P on the Si site near the interface of SiO2 on Si(001), 2.7 Å into the Si from interface 1 / HSE06 hybrid DFT (remark: one site in one model; includes a wider rearrangement of the stack; this method missed its lab check) / thermodynamic charge-state transition energy (+1/0) from the top of the silicon valence band: 0.60 eV
C2H4(ads) on RuAl(110) with Al/Ru termination / rev-vdW-DF2 (remark: this method missed its lab check on binding energies) / harmonic free energy of adsorption at 10 Pa and 200 °C: -0.18 eV / harmonic free energy of adsorption at 10 Pa and 300 °C: 0.07 eV / harmonic free energy of adsorption at 10 Pa and 400 °C: 0.31 eV
grain-boundary diffusion of P along the Σ11 (113)[1-10] symmetric tilt boundary of fcc Ir / r2SCAN meta-GGA (remark: this method missed its lab check) / energy penalty for substitutional occupancy by P relative to its most stable state there: 0.00 eV / relative energy of the substitutional P–vacancy pair on Ir sites, referenced to the most stable P state there: 0.42 eV / energy penalty for P as an interstitial or interstitialcy relative to its most stable state there: 0.58 eV
hydroxyl-terminated alpha-Al2O3(1-102) with 4.1 terminal and 4.1 bridging OH groups per square nanometer, C atom (bonded to 2 H, C and S) of intact adsorbed EtSH, coverage 0.82 per nm² / PBEsol ΔSCF on r²SCAN+rVV10 geometries (remark: its lab check passed, but had no case like this; at best metastable, as a reacted form is lower) / C 1s BE (vs. E_vac of the adsorbate-free surface, one-point calibration to experiment): 290.36 eV